Computed values

tetragonal Fe2NiZnC in P4/mmm, No. 123 | PET-OMat-S (machine-learned potential) | C44: 61.94 GPa | Hill-averaged Poisson ratio: 0.304 | v_L (polycrystal): 6.294 km/s | isotropic aggregate V_S: 3.340 km/s | Debye temperature derived from elastic moduli: 505.2 K
Fe2ZnSi in P4/mmm, +3% uniaxial strain along [001] | TPSS | net magnetization: 0.37 μB/atom
triclinic Cu4Hg2SiGeS4Se4 in P1, No. 1, -2.4% biaxial strain in the (010) plane, other dimensions held | GGA-PBEsol (remark: doubtful: the gap is so narrow that the bands may be crossed or inverted) | calculated energy band gap: 0.12 eV
cubic PdCd in Pm-3m, No. 221 | MVS (remark: doubtful) | average v_F: 8.290 10⁵ m/s
trigonal IrNi3Cu2 in P-3m1, No. 164 | HSE (remark: doubtful) | V/N: 12.3 Å3/atom
cubic Ta3Zn in Pm-3n, No. 223, on the lattice of Ta3Au | OFR2 (remark: doubtful) | density of states within about 0.2 eV of the Fermi energy: 1.343 states/eV per atom
rhombohedral HgIn4As4Te in R3m, No. 160 | r²SCAN | lattice parameter a: 4.366 angstrom | length of lattice vector c: 54.15 angstrom | density: 6.058 g cm⁻³ | mean nearest-neighbour distance: 2.656 angstrom
rhombohedral ScB6As7 in R3, No. 146 | GW (G0W0@HSE06) | calculated minimum vertical band gap: 2.677 eV
tetragonal germanium(IV) sulfide (GeS2) in P42/nmc, No. 137, at 2 GPa | PBEsol+D3(BJ) | m_e*: 0.21 m_e
monoclinic HfZrS3Se in Pm, No. 6 | vdW-DF2 | lowest optical-branch frequency at the BZ center (negative for an imaginary mode): 51.23 1/cm
tetragonal MnFe6Co in P4/mmm, No. 123, +1.5% uniaxial strain along [001], other dimensions held | GGA-PBEsol | density of states within about 0.2 eV of the Fermi energy: 1.004 states/eV per atom | spin polarization ratio near the Fermi energy: 34.02 % | max. atomic spin moment m_s: 2.294 Bohr magnetons | energy difference ΔE with respect to the unstrained lattice: 2.110 meV per atom | σ (uniaxial, tension positive): 4.308 GPa
tetragonal Fe3Co4Si in I4/mmm, No. 139 | HSE | bulk modulus K: 198 GPa